Simulation summary

PBEsol on HSE06 geometries gives interstitial W in monoclinic HfO2 (space group P21/c) (charge -3, spin 1/2, about C1 symmetry) (remark: this charge is never the stable one) a net spin on all the Hf atoms of 0.24 electrons, a net spin on all the O atoms of 0.34 electrons and a net spin on all the W atoms of 0.42 electrons.